Simulation summary

Compound; Case; Method; Remark; Result
SiH2CH3 adsorbed on the Ni/Si-terminated (111) surface of NiSi precovered with 1.3 iPr-amd per nm²; 1.54 nm² cell, iPr-amd: N,N'-diisopropylacetamidinate; r2SCAN+rVV10//rev-vdW-DF2; the same calculation in rev-vdW-DF2 missed its lab check on clean surfaces; formation energy (against CH4(g), SiH4(g) and H2(g)) -0.69 eV
interstitial H near the interface of Al2O3 on cation-terminated In0.5Ga0.5As(001); 0.1 Å into the amorphous Al2O3 from interface 1, the upper cation-terminated (001) face of In0.5Ga0.5As against Al2O3, bonded to 1 O at charge +1, bonded to 1 O at charge -1, Fermi level at the VBM of In0.5Ga0.5As, against H2 molecules; HSE; "one site in one model; the H stays a proton, with its electrons on the stack's own atoms; not checked against measurements"; "formation energy (charge 0) 0.52 eV; formation energy (charge -1) 1.34 eV"
W(CO)3* on W(110); -; rev-vdW-DF2; this method missed its lab check; formation energy (against W(s), CH4(g), H2O(g) and H2(g)) 2.56 eV
Cl-for-O substitution in amorphous Ga-Zn oxide with 2 Ga to every 1 Zn; average over sites, Fermi energy at the conduction band bottom, with respect to ½Cl2 and ½O2; DD-PBE0; "a learned potential made the glass; not checked against measurements; some of its traps are shallow in r2SCAN, and may ionise in a larger cell"; formation energy (charge -1) 2.39 eV
H* on Si-terminated Mo3Si(110) with I preadsorbed at a coverage of 5.9 nm⁻²; simulation cell of 1.35 nm² in the surface plane; RPBE//rev-vdW-DF2; the same calculation in rev-vdW-DF2 missed its lab check on clean surfaces; "formation energy (against H2(g)) 0.12 eV; change in adsorption energy from the clean surface (positive if weaker) 0.06 eV"
Hf on Si's site near the interface of monoclinic HfO2(001) on amorphous SiO2; 6.3 Å into the amorphous SiO2 from interface 2, at a site bonded to 4 O, Fermi level at the VBM of monoclinic HfO2, against hcp Hf and Si; r²SCAN; "one site in one model; not checked against measurements"; formation energy (charge 0) -0.87 eV
an O vacancy near the interface of SiO2 on relaxed Si0.25Ge0.75(001); 4.0 Å into the amorphous SiO2 from interface 1, at a site bonded to 2 Si, Fermi level at the VBM of Si0.25Ge0.75, against O2 molecules; HSE; "one site in one model; not checked against measurements"; "formation energy (charge +1) 8.22 eV; formation energy (charge 0) 5.42 eV"
nitrogen substituting for oxygen in amorphous InGaZnO4 generated with a cooling rate of 270 K/ps; O site whose first shell was Ga (1.87, 1.92 Å), In (2.18 Å) and Zn (2.22 Å), electron chemical potential at the CBM, atomic chemical potentials set by ½N2 and ½O2; HISS; "a learned potential made the glass; not checked against measurements, and a related check on crystals missed; one site in one model; may include the glass's own relaxation; includes a lasting rearrangement of the glass"; formation energy (charge -1) 3.03 eV
Cu(hfac) adsorbed on Al/Cu-terminated θ-CuAl2(101); hfac: hexafluoroacetylacetonate; r2SCAN+rVV10//rev-vdW-DF2; the same calculation in rev-vdW-DF2 missed its lab check; formation energy (against Cu(s), H2O(g), CH4(g), HF(g) and H2(g)) 8.08 eV
Co(tmeda)Cl adsorbed on Co(0001); tmeda: tetramethylethylenediamine; RPBE//rev-vdW-DF2; "the same calculation in rev-vdW-DF2 missed its lab check; a pose with a barely broken bond is lower; some starts fell apart, so it may be short-lived"; formation energy (against Co(s), CH4(g), NH3(g), HCl(g) and H2(g)) 6.97 eV
SiH2CH3 adsorbed on Si-terminated CoSi2(111) precovered with 3.4 ethylcyclopentadienyl (EtCp) per nm²; simulation cell of 1.49 nm² in the surface plane; optB88-vdW//rev-vdW-DF2; "the same calculation in rev-vdW-DF2 missed its lab check on clean surfaces; the layer has a lower arrangement that the search missed"; formation energy (against CH4(g), SiH4(g) and H2(g)) -0.25 eV
AlH(CH3) adsorbed on the Rh-precovered (15.8 nm⁻²), Al/Rh-terminated (110) surface of RhAl; simulation cell of 1.01 nm² in the surface plane; r2SCAN+rVV10//rev-vdW-DF2; "the same calculation in rev-vdW-DF2 missed its lab check on clean surfaces; a bond is so stretched that an adsorbate may be little more than its pieces; a pose with a barely broken bond is lower; an adsorbed state may be short-lived"; "formation energy (against Al(s) and CH4(g)) -2.08 eV; change in adsorption energy from the clean surface (positive if weaker) -0.53 eV"
SiCl2OH adsorbed on Si-terminated Mo5Si3(110); -; r2SCAN+rVV10//rev-vdW-DF2; the same calculation in rev-vdW-DF2 missed its lab check; formation energy (against H2O(g), SiH4(g), HCl(g) and H2(g)) -3.96 eV
atomic Ni adsorbed on Si-terminated NiSi2(111) precovered with 7.8 Si per nm²; 1.15 nm² cell; RPBE//rev-vdW-DF2; the same calculation in rev-vdW-DF2 missed its lab check on clean surfaces; "formation energy (against Ni(s)) -0.44 eV; change in adsorption energy from the clean surface (positive if weaker) -0.04 eV"
O_i near the interfaces of HfO2 with a SiO2 interlayer on Si(110); 7.1 Å into the Si from interface 1, the upper (110) face of Si against SiO2, bonded to 2 Si at charge 0, Fermi level at the VBM of Si, against O2 molecules; HSE; "one site in one model; not checked against measurements"; formation energy (charge 0) -2.70 eV
single H atom on IrAl(110) (Al/Ir termination) with 15.6 preadsorbed Al per nm²; simulation cell of 1.02 nm² in the surface plane; RPBE//rev-vdW-DF2; the same calculation in rev-vdW-DF2 missed its lab check on clean surfaces; "formation energy (against H2(g)) -0.02 eV; change in adsorption energy from the clean surface (positive if weaker) 0.49 eV"
F on O's site in amorphous In-Ga-Zn oxide (In:Ga:Zn = 3:1:1); at an O site originally bonded to In at 2.10 Å, In at 2.18 Å, In at 2.23 Å, In at 2.40 Å, Fermi level at the conduction band minimum, against ½F2 and ½O2; r²SCAN; "a learned potential made the glass; not checked against measurements; one site in one model; includes a lasting rearrangement of the glass"; formation energy (charge +1) -1.42 eV
a Ge vacancy near the interface of HfO2/SiO2 on Si0.75Ge0.25(001) strained to Si; 7.3 Å into the Si0.75Ge0.25 from interface 4, the lower (001) face of Si0.75Ge0.25 against SiO2, at a site bonded to 1 Ge + 3 Si, Fermi level at the VBM of Si0.75Ge0.25, against Ge; r²SCAN; "one site in one model; the defect moves or rebonds away from this site; not checked against measurements"; formation energy (charge 0) 3.24 eV
interstitial oxygen close to the interface of o-Hf0.5Zr0.5O2(100) with amorphous Al2O3; 4.4 Å into the amorphous Al2O3 from interface 1, bonded to 3 Al at charge 0, bonded to 3 Al at charge -2, Fermi level at the VBM of orthorhombic Hf0.5Zr0.5O2, against O2 molecules; HSE; "one site in one model; the defect moves or rebonds away from this site; not checked against measurements"; formation energy (charge 0) 0.68 eV
CCHCHO* on Pt(111); -; RPBE//rev-vdW-DF2; the same calculation in rev-vdW-DF2 missed its lab check; formation energy (against CH4(g), H2O(g) and H2(g)) 5.01 eV
interstitial Zn near the interface of amorphous HfO2 on amorphous In3GaZn2O8; 2.9 Å into the amorphous HfO2 from interface 2, bonded to 5 O at charge +2, Fermi level at the VBM of amorphous In3GaZn2O8, against hcp Zn; HSE; "one site in one model; a hybrid's energy for a metal is a doubtful reference; not checked against measurements"; formation energy (charge +2) -5.23 eV
N_O near the a-SiO2/a-InGaZnO4 interface; 3.0 Å into the amorphous InGaZnO4 from interface 1, at a site bonded to 1 Ga + 1 In + 2 Zn, Fermi level at the VBM of amorphous InGaZnO4, against N2 molecules and O2 molecules; HISS; "one site in one model; not converged with the cell's size; not checked against measurements"; formation energy (charge 0) 5.01 eV
atomic H adsorbed on Ru/Si-terminated CsCl-type RuSi(110) precovered with 3.1 PF3 per nm²; simulation cell of 0.97 nm² in the surface plane; r2SCAN+rVV10//rev-vdW-DF2; the same calculation in rev-vdW-DF2 missed its lab check on clean surfaces; "formation energy (against H2(g)) -0.32 eV; change in adsorption energy from the clean surface (positive if weaker) -0.04 eV"
interstitial H near the Al2O3/In-terminated InP(001) interface; 0.7 Å into the amorphous Al2O3 from interface 2, the lower cation-terminated (001) face of InP against Al2O3, bonded to 1 O at charge +1, bonded to 1 In at charge -1, Fermi level at the VBM of InP, against H2 molecules; HISS; "one site in one model; not checked against measurements"; formation energy (charge -1) 2.18 eV
SiHCl2 adsorbed on Si-terminated PtSi(011) (axes b < a < c) precovered with 6.3 Cl per nm²; 1.58 nm² cell; RPBE//rev-vdW-DF2; the same calculation in rev-vdW-DF2 missed its lab check on clean surfaces; "formation energy (against HCl(g), SiH4(g) and H2(g)) -0.16 eV; change in adsorption energy from the clean surface (positive if weaker) 1.76 eV"
hydrogen atom adsorbed on Al/Co-terminated CoAl (110) at an AlCl precoverage of 5.5 per nm²; simulation cell of 0.91 nm² in the surface plane; optB88-vdW//rev-vdW-DF2; the same calculation in rev-vdW-DF2 missed its lab check on clean surfaces; "formation energy (against H2(g)) -0.61 eV; change in adsorption energy from the clean surface (positive if weaker) 0.07 eV"
Ta(CH3)Cl2 adsorbed on N-terminated ε-TaN(10-11); -; r2SCAN+rVV10//rev-vdW-DF2; the same calculation in rev-vdW-DF2 missed its lab check; formation energy (against Ta(s), CH4(g), HCl(g) and H2(g)) -4.08 eV
adsorbed HCO on the rhodium (111) surface already bearing 1.9 methylcyclopentadienyl groups per square nanometer; simulation cell of 1.57 nm² in the surface plane; rev-vdW-DF2; this method missed its lab check on clean surfaces; formation energy (against CH4(g), H2O(g) and H2(g)) 1.16 eV
interstitial O in amorphous In-Ga-Zn oxide (In:Ga:Zn = 1:1:2); at a site where it rests at charge 0 as a peroxide ion, with O bonded to Zn at 1.97 Å, In at 2.17 Å, and O bonded to Zn at 2.06 Å, Zn at 2.06 Å, Zn at 2.41 Å, Fermi level at the conduction band minimum, against ½O2; HISS; "a learned potential made the glass; not checked against measurements, and a related check on crystals missed; one site in one model"; "formation energy (charge 0) 0.84 eV; formation energy (charge -2) -1.67 eV"
interstitial O2 in amorphous Ga-Zn-O (Ga:Zn = 5:1); relative to O2 gas with EF at the conduction band minimum, for a void-adjacent site whose q = 0 configuration is triplet O2 with neither O metal-bound; r²SCAN; "a learned potential made the glass; not checked against measurements, and a related check on crystals missed; without dispersion; one site in one model"; "formation energy (charge 0) 0.74 eV; formation energy (charge -1) -0.17 eV; formation energy (charge -2) -0.78 eV"
HCO adsorbed on Ir(111) precovered with 2.9 PF3 per nm²; 1.03 nm² cell; rev-vdW-DF2; this method missed its lab check on clean surfaces; "formation energy (against CH4(g), H2O(g) and H2(g)) 1.15 eV; change in adsorption energy from the clean surface (positive if weaker) 0.02 eV"
H adatom on Ru(10-15) precovered with 17.7 Si atoms per nm²; simulation cell of 1.35 nm² in the surface plane; RPBE//rev-vdW-DF2; "the same calculation in rev-vdW-DF2 missed its lab check on clean surfaces; the surface itself rearranges; the layer rearranges into a lower form than its reference; the layer is metastable"; "formation energy (against H2(g)) -0.67 eV; change in adsorption energy from the clean surface (positive if weaker) -0.15 eV"